According to r²SCAN molecular dynamics, the recoil ejection of AlBr from the surface of Br-modified Al(110) (4.4 Br nm⁻² added to the bare surface) (kick along the outward normal to the group AlBr as a whole, which has 7 Al-Al bonds to the surface and whose Al lies 2.31 Å below the highest atom, 0.90 nm² cell at 0 K, one trajectory after a recoil of 3.15 eV) has a net potential-energy increase ΔE_p after 23.21 fs of 0.33 eV, a net potential-energy increase ΔE_p after 46.58 fs of 0.90 eV, a net potential-energy increase ΔE_p after 73.85 fs of 1.48 eV, a net potential-energy increase ΔE_p after 105.02 fs of 1.90 eV, a net potential-energy increase ΔE_p after 147.87 fs of 2.35 eV and a net potential-energy increase ΔE_p after 202.41 fs of 2.66 eV.
According to r²SCAN molecular dynamics, the recoil ejection of Cl from the surface of initially bare α-Al2O3(0001), then modified (O replaced by 2 Cl: 2.9 per nm²) (kick along the outward normal to the Cl atom, which has 2 Cl-Al bonds to the surface and lies 0.24 Å below the highest atom, 1.37 nm² cell at 0 K, one trajectory after a recoil of 7.816 eV) (remark: the fragment may still share charge with the slab where its flight was stopped) has a net potential-energy increase ΔE_p after 8.36 fs of 1.00 eV, a net potential-energy increase ΔE_p after 17.72 fs of 2.50 eV, a net potential-energy increase ΔE_p after 26.6 fs of 3.56 eV, a net potential-energy increase ΔE_p after 38.8 fs of 4.48 eV, a net potential-energy increase ΔE_p after 52.81 fs of 5.01 eV and a net potential-energy increase ΔE_p after 65.7 fs of 5.40 eV.
At the r²SCAN molecular dynamics level, one impact of a neutral 25 eV Cl atom on rearranged a-Si3N4 slab with NH2 and NH species (incident along the normal, on a line that passes 1.12 Å from N 4.2 Å below the top and 0.41 Å from Si 5.2 Å below the top, slab at 0 K, depths below the host's highest atom, negative above it) (remark: one trajectory, not a mean; a learned potential made the glass) shows a net potential-energy increase ΔE_p after 33 fs of 1.73 eV, a net potential-energy increase ΔE_p after 39 fs of 6.41 eV, a net potential-energy increase ΔE_p after 45.4 fs of 10.88 eV, a net potential-energy increase ΔE_p after 83.6 fs of 14.73 eV, a net potential-energy increase ΔE_p after 241.1 fs of 9.29 eV and a net potential-energy increase ΔE_p after 362.5 fs of 7.06 eV.
According to r²SCAN molecular dynamics, one impact of a neutral 12 eV H atom on clean Si(100) surface with the p(2×2) buckled-dimer reconstruction (incident along the normal, on a line that passes 1.79 Å from Si at the top and 0.84 Å from Si 1.4 Å below the top, slab at 0 K, depths below the host's highest atom, negative above it) (remark: one trajectory, not a mean) has a net potential-energy increase ΔE_p after 7.4 fs of 2.40 eV, a net potential-energy increase ΔE_p after 8 fs of 1.44 eV, a net potential-energy increase ΔE_p after 17.2 fs of -0.32 eV, a net potential-energy increase ΔE_p after 26.5 fs of 0.02 eV, a net potential-energy increase ΔE_p after 34.7 fs of 0.59 eV and a net potential-energy increase ΔE_p after 44.3 fs of 0.39 eV.
At the r²SCAN molecular dynamics level, the recoil ejection of HfF5 from the surface of fluorinated m-HfO2(-111) (18.3 F/nm²) (kick along the outward normal to the group HfF5 as a whole with ligands that it shared with its neighbours, which has 3 Hf-O and 7 F-Hf bonds to the surface and whose Hf lies 1.78 Å below the highest atom, 1.31 nm² cell at 0 K, one trajectory after a recoil of 11.4 eV) (remark: may be off, as the trajectory didn't conserve energy well) shows a net potential-energy increase ΔE_p after 312.92 fs of 7.14 eV, a net potential-energy increase ΔE_p after 399.1 fs of 7.10 eV, a net potential-energy increase ΔE_p after 477.1 fs of 7.32 eV and a net potential-energy increase ΔE_p after 558.1 fs of 7.34 eV.
According to r²SCAN molecular dynamics, the recoil ejection of Zn(OH2) from the surface of reconstructed amorphous InGaZnO4 with OH, plus 5.2 HF per nm² (kick along the outward normal to the group Zn(OH2) as a whole, which has 2 Zn-O and 2 Zn-F bonds to the surface and whose Zn lies 2.09 Å below the highest atom, 1.16 nm² cell at 0 K, one trajectory after a recoil of 14.45 eV) (remark: may be off, as the trajectory didn't conserve energy well; a learned potential made the glass) has a net potential-energy increase ΔE_p after 94.3 fs of 8.96 eV, a net potential-energy increase ΔE_p after 126.86 fs of 10.04 eV, a net potential-energy increase ΔE_p after 177.81 fs of 9.30 eV and a net potential-energy increase ΔE_p after 235.62 fs of 10.27 eV.
At the r²SCAN molecular dynamics level, one impact of a neutral 50 eV Ar atom on (2×1)-O phase on Mo(110), with half a monolayer of O in threefold hollow sites (incident along the normal, aimed at a point 0.1 Å from the middle of the widest gap between the top atoms, on a line that passes 1.57 Å from Mo 0.1 Å below the top and 1.60 Å from Mo 0.1 Å below the top, slab at 0 K, depths below the host's highest atom, negative above it) (remark: one trajectory, not a mean) shows a net potential-energy increase ΔE_p after 0.8 fs of -0.04 eV, a net potential-energy increase ΔE_p after 5 fs of 0.00 eV, a net potential-energy increase ΔE_p after 9.2 fs of 0.41 eV, a net potential-energy increase ΔE_p after 13.4 fs of 1.93 eV, a net potential-energy increase ΔE_p after 17.8 fs of 6.77 eV and a net potential-energy increase ΔE_p after 22.5 fs of 18.13 eV.
At the r²SCAN molecular dynamics level, one impact of a neutral 25 eV Ar atom on trimethylsilylated amorphous SiO2 (2.1 OSiMe3 and 2.1 OH per nm²) (incident along the normal, aimed at a point 0.1 Å from the highest Si atom, on a line that passes 1.55 Å from H 1.8 Å above the top and 1.67 Å from H 1.9 Å above the top, slab at 0 K, depths below the host's highest atom, negative above it) (remark: the total energy wasn't well conserved; one trajectory, not a mean; a learned potential made the glass) shows a net potential-energy increase ΔE_p after 49.1 fs of 11.30 eV, a net potential-energy increase ΔE_p after 72.6 fs of 11.85 eV, a net potential-energy increase ΔE_p after 94.1 fs of 11.31 eV, a net potential-energy increase ΔE_p after 115.6 fs of 13.28 eV, a net potential-energy increase ΔE_p after 156.4 fs of 14.56 eV and a net potential-energy increase ΔE_p after 400.2 fs of 10.67 eV.